When an O vacancy holding one H in amorphous In-Ga-Zn oxide (In:Ga:Zn = 1:3:6) (Fermi level at the conduction band minimum, against ½O2 and ½H2) is calculated with HISS (remark: a learned potential made the glass; not checked against measurements), the standard deviation of the formation energy over sites, charge state +1 is 0.40 eV.
We ran r2SCAN+rVV10 on the band of the S-H stretch of SH bonded to Hf (one mode per cell) at the reacting site after the step O-HfCl3* + H2S → O-HfCl2(SH)* + HCl (earlier: HfCl4 binds at O-H and loses Cl as HCl) on α-cristobalite SiO2(101) with a single-silanol density of 4.9 nm⁻² (A_cell = 1.6 nm²) (remark: the product may have lower forms) and found that its average bond length for the stretching mode is 1.343 angstrom and its bond-projected interatomic force constant in Cartesian coordinates is 25.1 eV/Å².